Simulation summary

formula; method; remark; result
amorphous Si60N40 at 2.550 g/cm³; r²SCAN+rVV10; a learned potential made the glass; "modulus of elasticity 167 GPa; average CN 3.55; avg. bond length 1.959 angstrom; formation energy relative to the pure elements -0.615 eV per atom; hydrostatic pressure -3.4 GPa"
amorphous C43Si38B13O6 at 2.226 g/cm³; r²SCAN+rVV10; a learned potential made the glass; "modulus of elasticity 174 GPa; avg. bond length 1.848 angstrom; formation energy relative to the pure elements 0.0317 eV per atom; hydrostatic pressure -7.7 GPa"
Si0.646C0.11N0.244:H glass (18 at.% H, 2.416 g/cm3); r²SCAN+rVV10; a learned potential made the glass; "modulus of elasticity 135 GPa; average CN 3.71; avg. bond length 2.027 angstrom; formation energy relative to the pure elements -0.220 eV per atom; hydrostatic pressure 0.26 GPa"